DFT results

rubidium nitride (RbN₃) in No. 166 by mBJ (remark: doubtful) -> effective mass of electrons 1.44 m_e
Mo₃TaSe₇Te in No. 156, at a pressure of 3 GPa by BEEF-vdW -> V/N 21.1 Å^3/atom
Cd3Hg3S2Se4 in P3m1 by AM05 -> V/N 27.8 Å^3/atom
Ag₂Sr₂AsPO₈ in No. 38, ε_[010] = +2%, uniaxial by DFT-r2SCAN -> lattice constant a 7.111 Å, lattice parameter b 6.103 Å, c 9.524 Å, D_calc 5.021 g/cm^3, average nearest-neighbour interatomic distance 1.839 Å, shortest Ag nearest-neighbour distance 2.275 Å